{"compound": "Ga segregated at the Σ9 (221)[1-10] symmetric tilt grain boundary in fcc Cu", "system": "one solute atom per 0.77 nm²", "method": "r2SCAN", "remark": "only its sign was checked against measurements", "change in Griffith work of interfacial separation per solute atom (Rice-Wang, negative if embrittling), solute at the energetically preferred site on either fracture surface [eV]": -0.37, "W_sep(segregated) − W_sep(clean), solute at the lowest-energy site on either fracture surface [J/m2]": -0.08}